{"compound": "ZrMoN", "space_group": "P4/nmm", "method": "optB88-vdW", "formation energy from the elements [eV per atom]": -1.33}
{"compound": "Cu2As", "space_group": "P4/nmm", "method": "mBEEF", "formation energy from the elements [eV per atom]": -0.02}
{"compound": "LaAuIn5", "space_group": "P4/mmm", "method": "r2SCAN meta-GGA", "formation energy from the elements [eV per atom]": -0.45}
{"compound": "In3GaTeSe2S", "space_group": "Cm", "method": "HSE06+D3(BJ)", "formation energy from the elements [eV per atom]": -0.53}
{"compound": "ScSe", "space_group": "P-6m2", "method": "MS-PBEl", "formation energy from the elements [eV per atom]": -1.53}
{"compound": "CaCu2Sn2", "space_group": "C2/m", "method": "BLYP", "formation energy from the elements [eV per atom]": -0.27}
{"compound": "Nb3WMo4", "space_group": "P4/mmm", "method": "MACE-MPA-0 (machine-learned potential)", "formation energy from the elements [eV per atom]": -0.11}
{"compound": "Li2LaGaO4", "space_group": "I-42m", "method": "RPA@r²SCAN", "formation energy from the elements [eV per atom]": -2.64}
{"compound": "In2Ga3P2As3", "space_group": "Imm2", "method": "optPBE-vdW", "formation energy from the elements [eV per atom]": -0.29}
{"compound": "AgCd2InSe4", "space_group": "I-42m", "method": "r²SCAN+SOC", "remark": "doubtful: it includes the strain energy of another functional's geometry", "formation energy from the elements [eV per atom]": -0.65}
{"compound": "BaPt2As", "space_group": "I-42d", "method": "HSE06 hybrid DFT", "formation energy from the elements [eV per atom]": -0.95}
{"compound": "ZrCdAg2", "space_group": "I-4m2", "method": "r²SCAN-L", "formation energy from the elements [eV per atom]": 0.01}
{"compound": "LaScCo4Ni2C2", "space_group": "I4/mmm", "method": "RPA@r²SCAN", "formation energy from the elements [eV per atom]": -0.02}
{"compound": "Ta2WNi", "space_group": "P4/mmm", "method": "HSE06 hybrid DFT", "formation energy from the elements [eV per atom]": -0.06}
{"compound": "Pb2SBr2", "space_group": "R-3m", "method": "SCAN+rVV10", "formation energy from the elements [eV per atom]": -0.92}
{"compound": "Ba3ZrSn2O9", "space_group": "P-3m1", "method": "DFT-LDA", "remark": "doubtful: it includes the strain energy of another functional's geometry", "formation energy from the elements [eV per atom]": -2.96}